Simulation summary

compound & system & method & remark & distance of the departing oxygen atom from the attacked titanium atom [Å] & Ti–Cl_mol distance at the attacked Ti [Å] & distance between the Cl of the molecule and the transferred H [Å] & distance between the leaving O and the transferred H [Å] \\
\hline
a-TiO2 & reaction Ti-O + HCl → Ti-Cl + H-O of one molecule with one Ti-O bond, after reaction at a single typical 2.03 Å bond, target Ti originally 6-fold coordinated by O, leaving O 3-fold by Ti at 107° and 118° to the bond & r2SCAN+rVV10 & a learned potential made the glass; other bonds change too; the molecule splits at another bond first & 3.04 & 2.50 & 3.27 & 0.99 \\